Calculated properties

m-zirconium oxide, substitutional Y impurity at the Zr site adjacent to a substitutional N impurity at the O site (YZr–NO), S = 1/2 center of charge +1 and roughly C1 symmetry, on the O site coordinated by 3 Zr at 2.09 Å on average by PBEsol on HSE06 geometries => net spin on all the N atoms 0.70 electrons, net spin on all the O atoms 0.28 electrons, net spin on all the Y atoms 0.00 electrons, net spin on all the Zr atoms 0.02 electrons